Computed values

r²SCAN+rVV10 gives a surface Ti atom (bonded to 5 N, and to N of the adsorbate; 0.1 Å below the adsorbate-free surface's top heavy atom) beside intact adsorbed Hf(NMe2)4 on clean (100)-oriented TiN surface (coverage 0.86 per nm²) a shortest bond length Ti-N of 2.06 Å, a longest bond length Ti-N of 2.21 Å and a bond length Ti-N (to the adsorbate) of 2.39 Å.